Simulation summary

r²SCAN+rVV10 gives CaLa2As2Te in P3m1 (remark: the crystal is unstable) a ΔE for As(s) release of 2.44 eV per As atom.

r²SCAN+rVV10 gives Li₃LaAs₂ in P3̄m1, No. 164 a ΔE for As(s) release of 3.34 eV per As atom.